- bare Mo(110), MoCl5 adsorbed on a full inhibitor layer of pyrrole (bound by pyrrole → C4H4N* + ½ H2; 4.6 per nm²), less one molecule per cell,, 1.54 nm² cell: r2SCAN+rVV10 (remark: the inhibitors move aside, over an unknown barrier) closest Cl···Mo contact, Cl of the molecule to Mo of the surface 2.43 Å, nearest-neighbour distance from the molecule's Mo to inhibitor N 2.17 Å, vertical distance of the precursor's Mo above the undisturbed layer's highest heavy atom -0.5 Å, Bader charge of the adsorbate -1.18 e